W₂N₃Cl₃ (Pm) was studied in r2SCAN+rVV10, where its volume equals 16.8 Å^3/atom.